- CdZnSe2 (R3m), +2% biaxial strain in the (0001) plane: DFT (LDA) lowest optical phonon frequency at Γ (imaginary shown as negative) 42.00 cm^-1